Q: What does optB88-vdW//rev-vdW-DF2 give for SiH3(ads) on Si-precovered Rh(111) with an Si areal density of 9.9 × 10^14 cm⁻² (surface cell area 1.01 nm²) (remark: the same calculation in rev-vdW-DF2 missed its lab check on clean surfaces)?
A: The formation energy w.r.t. SiH4(g) + H2(g) is -0.78 eV.

Q: What does RPBE//rev-vdW-DF2 give for CN adsorbed on the (111) facet of CoSi2 with Si as the terminating layer (remark: the same calculation in rev-vdW-DF2 missed its lab check)?
A: The formation energy referenced to gas-phase CH4, NH3 and H2 is 3.03 eV.

Q: What does HSE06 (relaxed in HSE06) give for N on O's site in amorphous InGaZnO4 of low density (4.75 g/cm³) (at an O site originally bonded to Ga at 1.86 Å, Zn at 1.96 Å, Zn at 2.00 Å, Zn at 2.07 Å, Fermi level at the conduction band minimum, against ½N2 and ½O2) (remark: a learned potential made the glass; not checked against measurements, and a related check on crystals missed; one site in one model)?
A: The charged-state formation energy (q = +1) is 6.51 eV, the charged-state formation energy (q = 0) is 4.99 eV and the charged-state formation energy (q = -1) is 3.91 eV.

Task: estimate the r2SCAN+rVV10//rev-vdW-DF2 result for atomic phosphorus adsorbed on NiAl(110) exposing both Al and Ni atoms (remark: the same calculation in rev-vdW-DF2 missed its lab check).
Answer: formation energy w.r.t. PH3(g) + H2(g) -1.17 eV

Q: What does DD-PBE0 give for a single N-for-O substitution in an amorphous oxide with cation composition In:Ga:Zn = 4:2:3 (at an O site with original Ga–O bonds of 1.89 and 1.92 Å and In–O bonds of 2.29 and 2.30 Å, E_F at the CBM, referenced to ½N2 and ½O2) (remark: a learned potential made the glass; not checked against measurements, and a related check on crystals missed; one site in one model)?
A: The charged-state formation energy (q = +1) is 5.40 eV and the charged-state formation energy (q = -1) is 3.21 eV.

Task: estimate the DFT (r2SCAN) result for oxygen interstitial (O_i) in a-In-Ga-Zn-O with In:Ga:Zn = 1:2:1 (averaged over sites, Fermi level at E_C, chemical potential from ½O2) (remark: a learned potential made the glass; not checked against measurements, and a related check on crystals missed).
Answer: charged-state formation energy (q = 0) 0.79 eV and charged-state formation energy (q = -2) -1.14 eV

Q: What does rev-vdW-DF2 give for Ta(N(CH3)2)2(NH) adsorbed on N-terminated ε-TaN(10-11) (remark: this method missed its lab check)?
A: The E_f (vs. Ta(s), CH4(g), NH3(g), H2(g)) is -0.96 eV.

Task: estimate the optB88-vdW//rev-vdW-DF2 result for cyclo[C(CH2CH3)CH2CH2CH2CH2] adsorbed on Al-terminated RuAl(100) (remark: the same calculation in rev-vdW-DF2 missed its lab check).
Answer: formation energy w.r.t. CH4(g) + H2(g) 4.41 eV

Task: estimate the DD-PBE0 result for a single N-for-O substitution in an amorphous oxide with cation composition In:Ga:Zn = 2:1:1 (O site, original bond lengths 1.97 Å (Zn) and 2.16, 2.18, 2.26 Å (In), Fermi energy at the CBM, relative to ½N2 and ½O2) (remark: a learned potential made the glass; not checked against measurements, and a related check on crystals missed; one site in one model).
Answer: charged-state formation energy (q = +1) 6.34 eV and charged-state formation energy (q = -1) 3.71 eV

Q: What does optB88-vdW//rev-vdW-DF2 give for CH3CO adsorbed on Ru(0001) precovered with 13.8 O per nm² (1.02 nm² cell) (remark: the same calculation in rev-vdW-DF2 missed its lab check on clean surfaces)?
A: The formation energy referenced to gas-phase CH4, H2O and H2 is 2.69 eV and the change in adsorption energy relative to the clean surface (positive = weaker binding) is 1.38 eV.

Task: estimate the hybrid DFT (HSE06) result for oxygen interstitial (O_i) in a-In-Ga-Zn-O with In:Ga:Zn = 4:1:1 (at a site where it rests at charge 0 as a peroxide ion, with O bonded to In at 2.32 Å, In at 2.35 Å, Zn at 2.49 Å, and O bonded to In at 2.24 Å, In at 2.27 Å, In at 2.62 Å, Fermi level at the conduction band minimum, against ½O2) (remark: a learned potential made the glass; not checked against measurements, and a related check on crystals missed; one site in one model; includes a lasting rearrangement of the glass).
Answer: charged-state formation energy (q = 0) 0.51 eV and charged-state formation energy (q = -2) -0.64 eV

Q: What does RPBE//rev-vdW-DF2 give for HCO(ads) on O-precovered Mo(110) with an O areal density of 6.2 × 10^14 cm⁻² (surface cell area 1.12 nm²) (remark: the same calculation in rev-vdW-DF2 missed its lab check on clean surfaces)?
A: The formation energy referenced to gas-phase CH4, H2O and H2 is 1.53 eV and the change in adsorption energy relative to the clean surface (positive = weaker binding) is 0.57 eV.